Computed values

Within r2SCAN+rVV10 with HSE06 band edges, Rh(110) on top of GaP(110) (remark: this method failed a lab check: a barrier's change between two metals on one substrate) is found to have an n-type Schottky barrier of 1.25 eV and a p-type Schottky barrier of 0.958 eV.
a NbSi2/GaSb(110) stack was studied in r2SCAN with HSE06 band edges (remark: this method failed a lab check: a barrier's change between two contacts on one III–V crystal; this method failed a lab check: a barrier's change between two nitrides or other such compounds on Si or Ge), where its n-type Schottky barrier equals 0.421 eV and its p-type Schottky barrier equals 0.116 eV.